| Compound | Space group | expt. | Theory | Remark | Debye temperature from elastic wave velocities [K] |
|---|---|---|---|---|---|
| Zn3MnO4 | Pm-3m | - | MACE-MPA-0 (machine-learned potential) | - | 447.1 |
| PbCdF4 | P4/mmm | - | DFT-PBE | - | 219.8 |
| In2GaAs3 | Imm2 | - | DFT (LDA) | doubtful | 266.0 |
| NbTiMo2 | Fm-3m | - | DFT-PBEsol | - | 321.8 |
| TiHfCN | P4/mmm | - | optB88-vdW | - | 672.9 |
| hexagonal cadmium telluride | - | CdTe (zinc blende, F-43m): Debye temperature = 163 K (from elastic constants) | DFT-PBEsol | - | 158.8 |
| VN (vanadium mononitride) | P6_3mc | VN (Fm-3m): Debye temperature = 420 K (calorimetric) | DFT-PBEsol | - | 527.9 |
| wurtzite InP | P63mc | InP (F-43m): Debye temperature = 321 K | r²SCAN+rVV10 | - | 300.9 |
| MgZn2SeTe2 | Cm | - | DFT-PBEsol | - | 215.7 |
| Sr2ScTaO6 | Amm2 | - | DFT-PBEsol | - | 492.5 |
| TaWMo2P4 | Pmm2 | - | DFT-PBE | - | 506.0 |
| SrAl2ZrO6 | P4/mmm | - | DFT-PBE | - | 754.8 |
| InGa4AlN6 | Cm | - | GFN1-xTB (tight binding) | - | 413.9 |
| Cd2Zn2S3Se | P3m1 | - | DFT-PBEsol | - | 251.9 |
| GaAlSb2 | R3m | - | DFT-PBE | - | 263.8 |
| HfAl | P4/mmm | - | DFT-r2SCAN | - | 345.4 |